Computed values

HSE06 gives tetragonal Sr2CoOsO6(100) surface (8.2 Å film) a work function of 4.91 eV.
HSE06 gives intermetallic MgPd2Ga(110) surface in Fm-3m (8.7 Å film) a work function of 4.45 eV.
r2SCAN predicts that a (110)-oriented surface of CaYS2 (calcium yttrium sulfide) in P4/mmm (11.0 Å film) (remark: doubtful) has a work function of 1.93 eV.
HSE06 gives the (11-20) surface of SrAl2H2 in P-3m1 (6.8 Å film) a work function of 3.52 eV.
HLE17 predicts that a (100) film of FePt2Ni (about 9 Å thick, with Ru for the outermost Fe) (remark: doubtful) has a work function of 5.59 eV.
PBEsol gives a Bi dopant on a Zr site in a sheet of ZrNbSe4 (zirconium niobium selenide) (1 in 6) a work function of 5.28 eV.
LDA predicts that the (110) surface of RuNi2Cu in P4/mmm (7.3 Å film) has a work function of 4.91 eV.
AM05 predicts that Hf2Ta2CN3(11-20) surface in P-3m1 (4.6 Å film) has a work function of 3.37 eV.
SG4 gives the (001) surface of Ag4ZnIn2 in C2/m (14.6 Å film) a work function of 3.91 eV.
r2SCAN gives TiPo(11-20) surface in P6_3/mmc (3.7 Å film) a work function of 3.78 eV.
r2SCAN+SOC gives intermetallic Sc2Au4ZnGa(10-10) surface in R-3m (5.3 Å film) a work function of 4.43 eV.
LDA gives intermetallic NiCu3(11-20) surface in P-6m2 (6.2 Å film) a work function of 4.55 eV.